Simulation summary

compound; space group; case; theory; remark; result
Pd9VTi2; P4/mmm; neutral palladium vacancy (Vac_Pd) (site 4 of 4), 48 atoms per supercell; r²SCAN; doubtful: the k-mesh, or the interpolation on it, may be too coarse; "net μ_spin per cell 7.273 μB; highest spin magnetic moment among all atomic sites 1.978 μB"
HfLa2CaO6; P21/c; sodium on the calcium site (NaCa), substitution level 1/4; r²SCAN; -; "net μ_spin per cell 1 μB; highest spin magnetic moment among all atomic sites 0.078 μB"
ZrS3; P21/m; manganese on the sulfur site (MnS) (site 1 of 3), substitution level 1/24; rVV10; doubtful: the moment doesn't fit the electron count, so bands are partly filled on this k-mesh; "net μ_spin per cell 4.333 μB; highest spin magnetic moment among all atomic sites 3.743 μB"
Na2MgAlF7; Imma; neutral F vacancy (next to 1 Al), 44-atom cell; SOGGA11; -; "net μ_spin per cell 0.967 μB; highest spin magnetic moment among all atomic sites 0.078 μB"
ReLi5N4; Pmmn; molybdenum on the rhenium site (MoRe), substitution level 1/4; SCAN; -; "net μ_spin per cell 1 μB; highest spin magnetic moment among all atomic sites 0.174 μB"
Li2H6PtO6; P-3; Pb substituting for Li, 1 in 6; rSCAN; -; "net μ_spin per cell 1 μB; highest spin magnetic moment among all atomic sites 0.197 μB"
Sc5In3N8; P4mm; S substituting for N (site 8 of 8), 3.12% S; GGA-PBEsol; doubtful; "net μ_spin per cell 0.105 μB; highest spin magnetic moment among all atomic sites 0.017 μB"
wurtz-stannite CdCu2SiS4; -; chromium on the cadmium site (CrCd), substitution level 1/4; GGA-PBEsol; -; "net μ_spin per cell 4 μB; highest spin magnetic moment among all atomic sites 3.316 μB"
Al6P4AsSb; Pm; neutral native arsenic interstitial (As_i), 48 atoms per supercell; r²SCAN; -; "net μ_spin per cell 0.999 μB; highest spin magnetic moment among all atomic sites 0.194 μB"
FeWNb14; P4/mmm; neutral niobium vacancy (VNb) (site 4 of 5), 32 atoms per supercell; r2SCAN+rVV10; doubtful; net μ_spin per cell 1.55 μB
scheelite-type HfGeO4; -; strontium on the hafnium site (SrHf), substitution level 1/4; vdW-DF; -; "net μ_spin per cell 2 μB; highest spin magnetic moment among all atomic sites 0.265 μB"
VBaKF6; P3m1; neutral lithium interstitial (Li_i), 27 atoms per supercell; r²SCAN; -; "net μ_spin per cell 7 μB; highest spin magnetic moment among all atomic sites 1.978 μB"
SeO2; Pmc21; bismuth on the selenium site (BiSe) (site 2 of 2), substitution level 1/8; MS0; -; "net μ_spin per cell 1 μB; highest spin magnetic moment among all atomic sites 0.639 μB"
Fe2MgBa3O9; P-3m1; neutral oxygen vacancy (VO) (next to 2 Fe), 30 atoms per supercell; r²SCAN; -; "net μ_spin per cell 0.000 μB; highest spin magnetic moment among all atomic sites 2.993 μB"
Ga7InSe5S3; P1; bromine on the sulfur site (BrS) (site 3 of 3), substitution level 1/6; r2SCAN+rVV10; -; "net μ_spin per cell 0.997 μB; highest spin magnetic moment among all atomic sites 0.131 μB"
t-HfO2; -; vanadium on the hafnium site, substitution level 1/16; AK13; -; "net μ_spin per cell 1 μB; highest spin magnetic moment among all atomic sites 1.011 μB"
Ba2SiS4; Ama2; antimony on the silicon site (SbSi), substitution level 1/4; MGGAC; -; "net μ_spin per cell 1 μB; highest spin magnetic moment among all atomic sites 0.197 μB"
hexagonal InGaO3; P63/mmc; Re substituting for Ga, 12.5% Re; r²SCAN; doubtful; "net μ_spin per cell 3.934 μB; highest spin magnetic moment among all atomic sites 3.117 μB"
HfIn2MgO6; R3; neutral indium vacancy (VIn) (site 1 of 2), 40 atoms per supercell; optB86b-vdW; -; "net μ_spin per cell 2.997 μB; highest spin magnetic moment among all atomic sites 0.499 μB"
Al4Ga3BN8; Cm; neutral aluminum vacancy (VAl) (site 3 of 3), 32 atoms per supercell; r²SCAN; doubtful: the cell, or its vacuum, may be too small for this result; "net μ_spin per cell 1 μB; highest spin magnetic moment among all atomic sites 0.406 μB"
In2ZnS4; -; lead on the indium site (PbIn) (4-fold site) in a sheet, substitution level 1/8; r2SCAN+rVV10; doubtful: the moment doesn't fit the electron count, so bands are partly filled on this k-mesh; "net μ_spin per cell 0.556 μB; highest spin magnetic moment among all atomic sites 0.079 μB"
PbP2O6; P21/c; neutral H interstitial, 72-atom cell; r²SCAN; -; "net μ_spin per cell 1 μB; highest spin magnetic moment among all atomic sites 0.226 μB"
GeBi2Te4; R-3m; titanium on the bismuth site (TiBi), substitution level 1/8; rVV10; -; "net μ_spin per cell 1 μB; highest spin magnetic moment among all atomic sites 0.865 μB"
GaInS3; P61; hafnium on the indium site (HfIn), substitution level 1/6; optB88-vdW; doubtful: the moment doesn't fit the electron count, so bands are partly filled on this k-mesh; "net μ_spin per cell 0.875 μB; highest spin magnetic moment among all atomic sites 0.303 μB"
rhombohedral NbKO3; R3m; tantalum on the potassium site (TaK), substitution level 1/7; GGA-PBEsol; doubtful: the moment doesn't fit the electron count, so bands are partly filled on this k-mesh; "net μ_spin per cell 1.372 μB; highest spin magnetic moment among all atomic sites 0.332 μB"
YCuOSe; P4/nmm; Ni substituting for Cu, 1 in 8; PBEsol+SOC; -; "net μ_spin per cell 0.943 μB; highest spin magnetic moment among all atomic sites 0.552 μB; magnitude of the largest atomic orbital magnetic moment 0.066 μB"
chalcopyrite GaAgSe2; -; ruthenium on the gallium site (RuGa), substitution level 1/10; LDA; doubtful; "net μ_spin per cell 0.278 μB; highest spin magnetic moment among all atomic sites 0.135 μB"
RbTlS2O8; R32; V substituting for S, 1 in 8; r2SCAN+D3(BJ); -; "net μ_spin per cell 1 μB; highest spin magnetic moment among all atomic sites 0.246 μB"
AuBa2O2Br; R-3m; tellurium on the bromine site (TeBr), substitution level 1/4; vdW-DF2; -; "net μ_spin per cell 0.999 μB; highest spin magnetic moment among all atomic sites 0.256 μB"
Ba2VN3; Cmcm; neutral N vacancy (5-fold site), 36-atom cell; r²SCAN; doubtful: the moment doesn't fit the electron count, so bands are partly filled on this k-mesh; "net μ_spin per cell 0.833 μB; highest spin magnetic moment among all atomic sites 0.152 μB"
delafossite InAgO2; R-3m; calcium on the indium site (CaIn), substitution level 1/7; r2SCAN+D3(BJ)-ATM; -; "net μ_spin per cell 1 μB; highest spin magnetic moment among all atomic sites 0.077 μB"
Cu2CaSiS4; I-42m; cobalt on the copper site (CoCu), substitution level 1/8; mBEEF; -; "net μ_spin per cell 2 μB; highest spin magnetic moment among all atomic sites 1.816 μB"